Computed values

When a Cr_C center in diamond (C) (net magnetization 2 μB (q = 0), 1 μB (q = -1)) is calculated with r2SCAN (remark: such values missed their lab check), the relaxation energy in charge state 0, from the equilibrium geometry of charge state -1 is 0.03 eV, the Huang–Rhys S of the final charge state 0 after a vertical transition at the geometry of charge state -1 is 0.35, the effective mode energy in charge state 0, one-dimensional 0/-1 configuration coordinate is 90 meV, the relaxation energy in charge state -1, from the equilibrium geometry of charge state 0 is 0.03 eV, the Huang–Rhys S of the final charge state -1 after a vertical transition at the geometry of charge state 0 is 0.35 and the effective mode energy in charge state -1, one-dimensional 0/-1 configuration coordinate is 90 meV.
When Cd on In's site in bixbyite In2O3 (Ia-3) (on the In site with 6 O neighbours at a mean 2.19 Å, net spin 2 μB at charge +1 and 1 μB at charge 0) is calculated with HISS (remark: the same atoms are lower as another defect; such values missed their lab check), the relaxation energy in charge state +1, from the equilibrium geometry of charge state 0 is 1.17 eV, the Huang–Rhys S of the final charge state +1 after a vertical transition at the geometry of charge state 0 is 41, the effective mode energy in charge state +1, one-dimensional +1/0 configuration coordinate is 25 meV, the relaxation energy in charge state 0, from the equilibrium geometry of charge state +1 is 0.98 eV, the Huang–Rhys S of the final charge state 0 after a vertical transition at the geometry of charge state +1 is 32 and the effective mode energy in charge state 0, one-dimensional +1/0 configuration coordinate is 27 meV.
We ran DD-r2SCAN on Ta on Al's site in alpha-Al2O3 (R-3c) (net spin 2 μB at charge 0 and 3 μB at charge -1) (remark: such values missed their lab check) and found that its relaxation energy in charge state 0, from the equilibrium geometry of charge state -1 is 1.15 eV, its Huang–Rhys S of the final charge state 0 after a vertical transition at the geometry of charge state -1 is 13, its effective mode energy in charge state 0, one-dimensional 0/-1 configuration coordinate is 78 meV, its relaxation energy in charge state -1, from the equilibrium geometry of charge state 0 is 1.11 eV, its Huang–Rhys S of the final charge state -1 after a vertical transition at the geometry of charge state 0 is 13 and its effective mode energy in charge state -1, one-dimensional 0/-1 configuration coordinate is 75 meV.
When the Sc_Al–H_i complex in wurtzite AlN (P6_3mc) (total spin moment of 0 μB in the +1 charge state and 1 μB in the 0 charge state, with a metastable structure in the 0 charge state) is calculated with HSE06 (remark: one charge is never the lowest (negative U); such values missed their lab check), the relaxation energy in charge state +1, from the equilibrium geometry of charge state 0 is 1.13 eV, the Huang–Rhys S of the final charge state +1 after a vertical transition at the geometry of charge state 0 is 20, the effective mode energy in charge state +1, one-dimensional +1/0 configuration coordinate is 52 meV, the relaxation energy in charge state 0, from the equilibrium geometry of charge state +1 is 0.86 eV, the Huang–Rhys S of the final charge state 0 after a vertical transition at the geometry of charge state +1 is 15 and the effective mode energy in charge state 0, one-dimensional +1/0 configuration coordinate is 49 meV.
When the V_N–H_i complex in beta-Si3N4 (3-fold Si-coordinated N site, mean distance 1.74 Å, total magnetic moment 0 μB for q = 0 and 1 μB for q = -1, metastable configuration for q = 0) is calculated with r2SCAN (remark: one charge is never the lowest (negative U); such values missed their lab check), the relaxation energy in charge state 0, from the equilibrium geometry of charge state -1 is 1.40 eV, the Huang–Rhys S of the final charge state 0 after a vertical transition at the geometry of charge state -1 is 27, the effective mode energy in charge state 0, one-dimensional 0/-1 configuration coordinate is 46 meV, the relaxation energy in charge state -1, from the equilibrium geometry of charge state 0 is 1.40 eV, the Huang–Rhys S of the final charge state -1 after a vertical transition at the geometry of charge state 0 is 30 and the effective mode energy in charge state -1, one-dimensional 0/-1 configuration coordinate is 41 meV.
When Mg on Si's site next to interstitial C in 4H-SiC (P63mc) (on the quasi-cubic site of Si, net spin 0 μB at charge 0 and 1 μB at charge -1) is calculated with HSE06 (remark: such values missed their lab check), the relaxation energy in charge state 0, from the equilibrium geometry of charge state -1 is 0.74 eV, the Huang–Rhys S of the final charge state 0 after a vertical transition at the geometry of charge state -1 is 13, the effective mode energy in charge state 0, one-dimensional 0/-1 configuration coordinate is 53 meV, the relaxation energy in charge state -1, from the equilibrium geometry of charge state 0 is 0.73 eV, the Huang–Rhys S of the final charge state -1 after a vertical transition at the geometry of charge state 0 is 10 and the effective mode energy in charge state -1, one-dimensional 0/-1 configuration coordinate is 67 meV.
When a V_As center in zinc-blende BAs (net magnetization 1 μB (q = 0), 0 μB (q = -1)) is calculated with HISS (remark: the same atoms are lower as another defect; the spin is unsure; may be a broken-symmetry spin state; such values missed their lab check), the relaxation energy in charge state 0, from the equilibrium geometry of charge state -1 is 0.07 eV, the Huang–Rhys S of the final charge state 0 after a vertical transition at the geometry of charge state -1 is 2.4, the effective mode energy in charge state 0, one-dimensional 0/-1 configuration coordinate is 30 meV, the relaxation energy in charge state -1, from the equilibrium geometry of charge state 0 is 0.08 eV, the Huang–Rhys S of the final charge state -1 after a vertical transition at the geometry of charge state 0 is 2.6 and the effective mode energy in charge state -1, one-dimensional 0/-1 configuration coordinate is 31 meV.
When Bi on Si's site next to interstitial F in diamond cubic Si (Fd-3m) (net spin 0 μB at charge +2 and 1 μB at charge +1) is calculated with HISS (remark: one charge is never the lowest (negative U); the pair isn't bound at some charges; such values missed their lab check), the relaxation energy in charge state +2, from the equilibrium geometry of charge state +1 is 0.23 eV, the Huang–Rhys S of the final charge state +2 after a vertical transition at the geometry of charge state +1 is 8.8, the effective mode energy in charge state +2, one-dimensional +2/+1 configuration coordinate is 26 meV, the effective mode energy in charge state +1, one-dimensional +2/+1 configuration coordinate is 15 meV and the full width at half maximum of the emission band at 0 K for hole capture at charge +1 is 0.20 eV.
We ran HISS on a V_O center in rock-salt MgO (net magnetization 0 μB (q = +2), 1 μB (q = +1)) (remark: such values missed their lab check) and found that its relaxation energy in charge state +2, from the equilibrium geometry of charge state +1 is 1.32 eV, its Huang–Rhys S of the final charge state +2 after a vertical transition at the geometry of charge state +1 is 20, its effective mode energy in charge state +2, one-dimensional +2/+1 configuration coordinate is 60 meV, its relaxation energy in charge state +1, from the equilibrium geometry of charge state +2 is 1.34 eV, its Huang–Rhys S of the final charge state +1 after a vertical transition at the geometry of charge state +2 is 20 and its effective mode energy in charge state +1, one-dimensional +2/+1 configuration coordinate is 61 meV.
We ran DD-r2SCAN on Se on As's site next to interstitial H in zinc-blende GaAs (F-43m) (net spin 0 μB at charge +2 and 1 μB at charge +1, in a metastable form at charge +1) (remark: one charge is never the lowest (negative U); the pair isn't bound at some charges; such values missed their lab check) and found that its relaxation energy in charge state +2, from the equilibrium geometry of charge state +1 is 0.38 eV, its Huang–Rhys S of the final charge state +2 after a vertical transition at the geometry of charge state +1 is 19, its effective mode energy in charge state +2, one-dimensional +2/+1 configuration coordinate is 20 meV, its relaxation energy in charge state +1, from the equilibrium geometry of charge state +2 is 0.31 eV, its Huang–Rhys S of the final charge state +1 after a vertical transition at the geometry of charge state +2 is 18 and its effective mode energy in charge state +1, one-dimensional +2/+1 configuration coordinate is 17 meV.
When the Mg_Hf–V_O complex in ZrHfO4 (Pc) (2Hf+1Zr-coordinated O site (mean 2.11 Å), net spin polarization 0 μB in the 0 charge state and 1 μB in the -1 charge state) is calculated with HISS (remark: such values missed their lab check), the relaxation energy in charge state 0, from the equilibrium geometry of charge state -1 is 1.25 eV, the Huang–Rhys S of the final charge state 0 after a vertical transition at the geometry of charge state -1 is 35, the effective mode energy in charge state 0, one-dimensional 0/-1 configuration coordinate is 30 meV, the relaxation energy in charge state -1, from the equilibrium geometry of charge state 0 is 1.17 eV, the Huang–Rhys S of the final charge state -1 after a vertical transition at the geometry of charge state 0 is 33 and the effective mode energy in charge state -1, one-dimensional 0/-1 configuration coordinate is 30 meV.
We ran HSE06 on a Cu_Y center in C-type Y2O3 (6-fold O-coordinated Y site, mean distance 2.28 Å, total magnetic moment 2 μB for q = 0 and 1 μB for q = -1, metastable configuration for q = 0) (remark: such values missed their lab check) and found that its relaxation energy in charge state 0, from the equilibrium geometry of charge state -1 is 0.99 eV, its Huang–Rhys S of the final charge state 0 after a vertical transition at the geometry of charge state -1 is 27, its effective mode energy in charge state 0, one-dimensional 0/-1 configuration coordinate is 31 meV, its relaxation energy in charge state -1, from the equilibrium geometry of charge state 0 is 1.24 eV, its Huang–Rhys S of the final charge state -1 after a vertical transition at the geometry of charge state 0 is 31 and its effective mode energy in charge state -1, one-dimensional 0/-1 configuration coordinate is 35 meV.
We ran r2SCAN on a Pd_Ti center in tetragonal TiSrO3 (net magnetization 0 μB (q = 0), 1 μB (q = -1)) (remark: depends on the cell's size; may include a distortion of the host itself; such values missed their lab check) and found that its relaxation energy in charge state 0, from the equilibrium geometry of charge state -1 is 1.03 eV, its Huang–Rhys S of the final charge state 0 after a vertical transition at the geometry of charge state -1 is 20, its effective mode energy in charge state 0, one-dimensional 0/-1 configuration coordinate is 42 meV, its effective mode energy in charge state -1, one-dimensional 0/-1 configuration coordinate is 43 meV and its full width at half maximum of the emission band at 0 K for hole capture at charge -1 is 0.55 eV.
When Ca on Ga's site next to Cd on Ga's site in wurtzite GaN (P63mc) (net spin 1 μB at charge +1 and 0 μB at charge 0) is calculated with DD-r2SCAN (remark: the spin is unsure; may be a broken-symmetry spin state; from an extrapolated curve; such values missed their lab check), the relaxation energy in charge state +1, from the equilibrium geometry of charge state 0 is 0.31 eV and the Huang–Rhys S of the final charge state +1 after a vertical transition at the geometry of charge state 0 is 7.3.
We ran HSE06 on Ru on Zn's site in wurtzite ZnO (P63mc) (net spin 0 μB at charge +2 and 1 μB at charge +1, in a metastable form at charge +1) (remark: a lower electronic state was found; such values missed their lab check) and found that its relaxation energy in charge state +2, from the equilibrium geometry of charge state +1 is 1.12 eV, its Huang–Rhys S of the final charge state +2 after a vertical transition at the geometry of charge state +1 is 30, its effective mode energy in charge state +2, one-dimensional +2/+1 configuration coordinate is 33 meV, its effective mode energy in charge state +1, one-dimensional +2/+1 configuration coordinate is 32 meV and its full width at half maximum of the emission band at 0 K for hole capture at charge +1 is 0.47 eV.
We ran HISS on a vacancy of O in cubic Sc2O3 (Ia-3) (net spin 0 μB at charge 0 and 1 μB at charge -1) (remark: such values missed their lab check) and found that its relaxation energy in charge state 0, from the equilibrium geometry of charge state -1 is 0.87 eV, its Huang–Rhys S of the final charge state 0 after a vertical transition at the geometry of charge state -1 is 16, its effective mode energy in charge state 0, one-dimensional 0/-1 configuration coordinate is 47 meV, its relaxation energy in charge state -1, from the equilibrium geometry of charge state 0 is 0.74 eV, its Huang–Rhys S of the final charge state -1 after a vertical transition at the geometry of charge state 0 is 14 and its effective mode energy in charge state -1, one-dimensional 0/-1 configuration coordinate is 43 meV.
We ran r2SCAN on a B_i center in alpha-quartz SiO2 (net magnetization 0 μB (q = +3), 1 μB (q = +2)) (remark: one charge is never the lowest (negative U); an unsure charge correction; from an extrapolated curve; such values missed their lab check) and found that its relaxation energy in charge state +2, from the equilibrium geometry of charge state +3 is 3.06 eV.
When the V_Si–O_i complex in zinc-blende SiGe (ordered alloy, total magnetic moment 0 μB for q = 0 and 1 μB for q = -1) is calculated with HISS (remark: the same atoms are lower as another defect; such values missed their lab check), the relaxation energy in charge state 0, from the equilibrium geometry of charge state -1 is 0.14 eV, the Huang–Rhys S of the final charge state 0 after a vertical transition at the geometry of charge state -1 is 10, the effective mode energy in charge state 0, one-dimensional 0/-1 configuration coordinate is 14 meV, the relaxation energy in charge state -1, from the equilibrium geometry of charge state 0 is 0.15 eV, the Huang–Rhys S of the final charge state -1 after a vertical transition at the geometry of charge state 0 is 10 and the effective mode energy in charge state -1, one-dimensional 0/-1 configuration coordinate is 14 meV.
When Zr on Ga's site next to a vacancy of O in beta-Ga2O3 (C2/m) (on the Ga site with 6 O neighbours at a mean 2.00 Å and the O site with 3 Ga neighbours at a mean 1.87 Å, net spin 0 μB at charge +1 and 1 μB at charge 0) is calculated with HSE06 (remark: the pair isn't bound at some charges; such values missed their lab check), the relaxation energy in charge state +1, from the equilibrium geometry of charge state 0 is 1.21 eV, the Huang–Rhys S of the final charge state +1 after a vertical transition at the geometry of charge state 0 is 49, the effective mode energy in charge state +1, one-dimensional +1/0 configuration coordinate is 20 meV and the effective mode energy in charge state 0, one-dimensional +1/0 configuration coordinate is 25 meV.
We ran HSE06 on Fe on Ti's site in anatase TiO2 (I41/amd) (net spin 4 μB at charge +2 and 3 μB at charge +1) (remark: the same atoms are lower as another defect; the spin is unsure; such values missed their lab check) and found that its relaxation energy in charge state +2, from the equilibrium geometry of charge state +1 is 0.97 eV, its Huang–Rhys S of the final charge state +2 after a vertical transition at the geometry of charge state +1 is 22, its effective mode energy in charge state +2, one-dimensional +2/+1 configuration coordinate is 37 meV, its relaxation energy in charge state +1, from the equilibrium geometry of charge state +2 is 1.21 eV, its Huang–Rhys S of the final charge state +1 after a vertical transition at the geometry of charge state +2 is 24 and its effective mode energy in charge state +1, one-dimensional +2/+1 configuration coordinate is 45 meV.
When a Ti_Hf center in hafnon (HfSiO4) (net magnetization 0 μB (q = 0), 1 μB (q = -1)) is calculated with HISS (remark: such values missed their lab check), the relaxation energy in charge state 0, from the equilibrium geometry of charge state -1 is 1.04 eV, the Huang–Rhys S of the final charge state 0 after a vertical transition at the geometry of charge state -1 is 18, the effective mode energy in charge state 0, one-dimensional 0/-1 configuration coordinate is 51 meV, the relaxation energy in charge state -1, from the equilibrium geometry of charge state 0 is 1.06 eV, the Huang–Rhys S of the final charge state -1 after a vertical transition at the geometry of charge state 0 is 18 and the effective mode energy in charge state -1, one-dimensional 0/-1 configuration coordinate is 50 meV.
When the Li_Zn–Li_Zn complex in ZnGaInO4 (P2/m) (ordered cation arrangement, net magnetization 1 μB (q = +1), 0 μB (q = 0)) is calculated with HSE06 (remark: from an extrapolated curve; such values missed their lab check), the relaxation energy in charge state +1, from the equilibrium geometry of charge state 0 is 1.17 eV and the Huang–Rhys S of the final charge state +1 after a vertical transition at the geometry of charge state 0 is 43.
We ran HSE06 on a Bi_Si center in sinoite (Si2N2O) (total spin moment of 1 μB in the -2 charge state and 0 μB in the -3 charge state, with a metastable structure in the -2 charge state) (remark: it has rearranged away from the named sites; one charge is never the lowest (negative U); the same atoms are lower as another defect; such values missed their lab check) and found that its relaxation energy in charge state -2, from the equilibrium geometry of charge state -3 is 1.05 eV and its relaxation energy in charge state -3, from the equilibrium geometry of charge state -2 is 1.97 eV.
When a Sc_Zr center in baddeleyite (ZrO2) (net magnetization 1 μB (q = 0), 0 μB (q = -1)) is calculated with r2SCAN (remark: the same atoms are lower as another defect; depends on the cell's size; from an extrapolated curve; such values missed their lab check), the relaxation energy in charge state 0, from the equilibrium geometry of charge state -1 is 0.30 eV and the Huang–Rhys S of the final charge state 0 after a vertical transition at the geometry of charge state -1 is 4.2.
When a Mo_Cd center in zinc-blende CdTe (net magnetization 2 μB (q = +2), 3 μB (q = +1)) is calculated with r2SCAN (remark: such values missed their lab check), the relaxation energy in charge state +2, from the equilibrium geometry of charge state +1 is 0.31 eV, the Huang–Rhys S of the final charge state +2 after a vertical transition at the geometry of charge state +1 is 37, the effective mode energy in charge state +2, one-dimensional +2/+1 configuration coordinate is 8 meV, the relaxation energy in charge state +1, from the equilibrium geometry of charge state +2 is 0.30 eV, the Huang–Rhys S of the final charge state +1 after a vertical transition at the geometry of charge state +2 is 35 and the effective mode energy in charge state +1, one-dimensional +2/+1 configuration coordinate is 8 meV.
We ran HISS on a Co_Al center in rhombohedral AlLaO3 (R-3c) (total spin moment of 0 μB in the 0 charge state and 1 μB in the -1 charge state, with a metastable structure in the -1 charge state) (remark: a lower electronic state was found; such values missed their lab check) and found that its relaxation energy in charge state 0, from the equilibrium geometry of charge state -1 is 1.42 eV, its Huang–Rhys S of the final charge state 0 after a vertical transition at the geometry of charge state -1 is 24, its effective mode energy in charge state 0, one-dimensional 0/-1 configuration coordinate is 57 meV, its relaxation energy in charge state -1, from the equilibrium geometry of charge state 0 is 1.49 eV, its Huang–Rhys S of the final charge state -1 after a vertical transition at the geometry of charge state 0 is 25 and its effective mode energy in charge state -1, one-dimensional 0/-1 configuration coordinate is 56 meV.
When a Si_Hf center in o-HfO2 (Pca2_1) (net magnetization 1 μB (q = +1), 0 μB (q = 0)) is calculated with r2SCAN (remark: from an extrapolated curve; such values missed their lab check), the relaxation energy in charge state +1, from the equilibrium geometry of charge state 0 is 1.18 eV and the Huang–Rhys S of the final charge state +1 after a vertical transition at the geometry of charge state 0 is 37.
When a V_O center in ceria (CeO2) (net magnetization 1 μB (q = +1), 2 μB (q = 0)) is calculated with r2SCAN (remark: such values missed their lab check), the relaxation energy in charge state +1, from the equilibrium geometry of charge state 0 is 0.20 eV, the Huang–Rhys S of the final charge state +1 after a vertical transition at the geometry of charge state 0 is 3.1, the effective mode energy in charge state +1, one-dimensional +1/0 configuration coordinate is 50 meV, the relaxation energy in charge state 0, from the equilibrium geometry of charge state +1 is 0.20 eV, the Huang–Rhys S of the final charge state 0 after a vertical transition at the geometry of charge state +1 is 3.0 and the effective mode energy in charge state 0, one-dimensional +1/0 configuration coordinate is 41 meV.
We ran r2SCAN on an As_Ge center in rutile GeO2 (net magnetization 1 μB (q = 0), 0 μB (q = -1)) (remark: one charge is never the lowest (negative U); one charge would lose its carrier to a band; such values missed their lab check) and found that its relaxation energy in charge state 0, from the equilibrium geometry of charge state -1 is 1.01 eV, its Huang–Rhys S of the final charge state 0 after a vertical transition at the geometry of charge state -1 is 19, its effective mode energy in charge state 0, one-dimensional 0/-1 configuration coordinate is 43 meV, its effective mode energy in charge state -1, one-dimensional 0/-1 configuration coordinate is 56 meV and its full width at half maximum of the emission band at 0 K for hole capture at charge -1 is 0.64 eV.
When a vacancy of Zn in zinc-blende ZnS (F-43m) (net spin 1 μB at charge -1 and 0 μB at charge -2) is calculated with DD-r2SCAN (remark: one charge is never the lowest (negative U); such values missed their lab check), the relaxation energy in charge state -1, from the equilibrium geometry of charge state -2 is 0.30 eV, the Huang–Rhys S of the final charge state -1 after a vertical transition at the geometry of charge state -2 is 16, the effective mode energy in charge state -1, one-dimensional -1/-2 configuration coordinate is 16 meV, the relaxation energy in charge state -2, from the equilibrium geometry of charge state -1 is 0.46 eV, the Huang–Rhys S of the final charge state -2 after a vertical transition at the geometry of charge state -1 is 23 and the effective mode energy in charge state -2, one-dimensional -1/-2 configuration coordinate is 18 meV.
We ran r2SCAN on a H_i center in zinc-blende ZnTe (net magnetization 1 μB (q = 0), 0 μB (q = -1)) (remark: one charge is never the lowest (negative U); such values missed their lab check) and found that its relaxation energy in charge state -1, from the equilibrium geometry of charge state 0 is 1.60 eV.
When a copper atom occupying a boron lattice site in c-BN (net spin 3 μB at charge +1 and 2 μB at charge 0) is calculated with DD-r2SCAN (remark: such values missed their lab check), the relaxation energy in charge state +1, from the equilibrium geometry of charge state 0 is 0.39 eV, the Huang–Rhys S of the final charge state +1 after a vertical transition at the geometry of charge state 0 is 4.5, the effective mode energy in charge state +1, one-dimensional +1/0 configuration coordinate is 65 meV, the relaxation energy in charge state 0, from the equilibrium geometry of charge state +1 is 0.40 eV, the Huang–Rhys S of the final charge state 0 after a vertical transition at the geometry of charge state +1 is 4.6 and the effective mode energy in charge state 0, one-dimensional +1/0 configuration coordinate is 69 meV.